{"formula": "gas-phase dissociative electron attachment e⁻ + TiCl3(SMe) → TiCl3⁻ + SMe", "xc": "PBE0-D3(BJ)//ωB97X-D3(BJ)", "remark": "not checked against measurements", "thermochemical threshold energy at 0 K [eV]": 0.58}
{"formula": "orthorhombic SrHg2", "sg": "Imma", "case": "structure optimized with r2SCAN, axes chosen so that c > b > a", "xc": "r2SCAN with spin–orbit coupling", "ballistic conductance per area (across the (111) plane) [×10¹⁵ S/m²]": 0.384}
{"formula": "a-InGaZnO4 (low density, 5.24 g/cc)", "case": "Zn atom (bonded to 4 O and 1 H; to 4 O without the defect; 1.77 Å from the defect) at interstitial H (charge -1; as H on metal; nearest metals Ga at 1.6 Å, Zn at 1.8 Å, Ga at 3.0 Å, Zn at 3.2 Å and Ga at 3.3 Å)", "xc": "HSE06 on r2SCAN geometries", "remark": "such values missed their lab check; a learned potential made the glass; usually not the lowest form at this charge", "quadrupole coupling C_Q of ⁶⁷Zn [MHz]": 28.7}
{"formula": "Mo(cyclo[CCHCHCHCH])Cp adsorbed on Mo(111)", "xc": "rev-vdW-DF2", "shortest bond from adsorbate Mo to surface Mo [Å]": 2.59, "shortest bond from adsorbate C to surface Mo [Å]": 2.23, "shortest bond from adsorbate H to surface Mo [Å]": 2.10, "longest Mo-C bond length within the adsorbate [Å]": 2.58, "longest C-C bond length within the adsorbate [Å]": 1.51}
{"formula": "clean (110) surface of RuAl", "case": "surface Ru atom (bonded to 6 Al and 4 Ru, and to O of the adsorbate; level with the adsorbate-free surface's top heavy atom; one of 4 alike) beside reacted H2O2 (split into 2 × OH (on Al and Ru)), adsorbate coverage of 1.00 per nm²", "xc": "PBEsol ΔSCF on r2SCAN+rVV10 geometries", "remark": "its lab check passed, but had no case like this; other products may be lower", "core-level Ru 3d5/2 binding-energy shift (relative to the substrate's own line) [eV]": -0.02}
{"formula": "interstitial Rh atom in fluorinated silicate glass (SiOF) containing 7% F", "case": "Fermi level at the middle of the band gap", "xc": "r2SCAN+rVV10 on r2SCAN geometries", "remark": "not checked against measurements; the glass is a bond-switching model", "most stable charge state [e]": 1}
{"formula": "monocation [Cu(C6H4NO2)(H2O)4]⁺ in water solution", "case": "octahedral, doublet, ligand bound by 1 carboxyl O and 1 ring N; ligand, in any protonation state: picolinate", "xc": "ωB97M-V/SMD//B3LYP-D4 with 12 explicit outer waters", "total intrinsic atomic orbital charge on the outer waters [e]": 0.34}
{"formula": "Ce-doped polar orthorhombic (Pca2_1) HfO2 with Ce on 12.5% of cation sites, the dopants filling adjacent cation planes normal to the polar phase's c axis in turn", "case": "cell and ions relaxed to zero stress, Hf28Ce4O64 cell, single-domain state, 1 along the long axis, 3 along P measured from the fluorite phase", "xc": "r2SCAN+rVV10", "remark": "not checked against measurements", "elastic constant C11 [GPa]": 375, "elastic constant C22 [GPa]": 402, "elastic constant C33 [GPa]": 388, "elastic constant C23 [GPa]": 138, "elastic constant C13 [GPa]": 119, "elastic constant C12 [GPa]": 155}